{"formula": "Cl substituting for Si at the coincidence interface of C54 TiSi2(001) with two sheets of graphene", "case": "one solute atom per 0.59 nm², matched at 1:4 surface cells, rotated by 0.1°, graphene strained by -2.8% and -3.4%, with a the shortest axis and c the longest", "xc": "r2SCAN+rVV10", "remark": "not checked against measurements; an idealized interface, with no sites tried inside the graphene", "ΔE_FS of a substitutional solute, bulk TiSi₂ site to TiSi₂ fracture surface (negative if bound) [eV]": -3.59}
{"formula": "As substituting for Si at the coincidence interface of C54 TiSi2(001) with Ru(0001)", "case": "interface of 1:3 surface cells with one solute atom in each 0.79 nm², lattices rotated 29.9° relative to each other, Ru strain components 2% and 1.4%, shortest cell edge a and longest c", "xc": "r²SCAN", "remark": "not checked against measurements; an idealized interface, with no sites tried inside the Ru; the conductor would break within itself first", "ΔE_FS of a substitutional solute, bulk TiSi₂ site to TiSi₂ fracture surface (negative if bound) [eV]": -0.73}
{"formula": "P substituting for Si at the coincidence interface of C54 TiSi2(001) with Si-terminated 3C-SiC(111)", "case": "one solute in every 0.59 nm², 3:7 surface cells coincident, 10.7° twist, SiC lattice strained by 1.6% and 1%, axes ordered from a (shortest) to c (longest)", "xc": "r²SCAN", "remark": "not checked against measurements; an idealized interface, with no sites tried inside the SiC", "ΔE_FS of a substitutional solute, bulk TiSi₂ site to TiSi₂ fracture surface (negative if bound) [eV]": -0.64}
{"formula": "As substituting for Si at the coherent interface of C54 TiSi2(001) with O-terminated α-quartz SiO2(0001)", "case": "one solute atom per 0.59 nm², matched at 1:1 surface cells, rotated by 0.1°, SiO2 strained by -2.9% and -3.4%, with a the shortest axis and c the longest", "xc": "r²SCAN", "remark": "not checked against measurements; an idealized interface, with no sites tried inside the SiO2; the host has moments that may be an artifact; the conductor would break within itself first; the fracture surfaces are metastable; the bare oxygen-rich face may have a lower form", "ΔE_FS of a substitutional solute, bulk TiSi₂ site to TiSi₂ fracture surface (negative if bound) [eV]": -1.06}
{"formula": "Ti substituting for Si at the coincidence interface of C54 TiSi2(001) with Ta-terminated WC-type TaN(0001)", "case": "one antisite atom per 1.38 nm², matched at 7:19 surface cells, rotated by 4.2°, TaN strained by -1.2% and -1.8%, with a the shortest axis and c the longest", "xc": "r²SCAN", "remark": "not checked against measurements; an idealized interface, with no sites tried inside the TaN; the host has moments that may be an artifact; the conductor would break within itself first", "free-surface segregation energy from a substitutional site in bulk TiSi2 (negative if bound) (antisite atom on the TaN fracture surface) [eV]": -0.68}
{"formula": "As substituting for Si at the coincidence interface of C54 TiSi2(001) with Ti-terminated TiN(111)", "case": "one solute in every 1.38 nm², 7:19 surface cells coincident, 4.2° twist, TiN lattice strained by -3.1% and -3.6%, axes ordered from a (shortest) to c (longest)", "xc": "r²SCAN", "remark": "not checked against measurements; an idealized interface, with no sites tried inside the TiN; may not be fully relaxed; the host has moments that may be an artifact; the interface was relaxed in a higher electronic state; the conductor would break within itself first", "surface segregation energy from a substitutional site in bulk TiSi₂ to the TiN fracture surface (negative if favorable) [eV]": -1.60}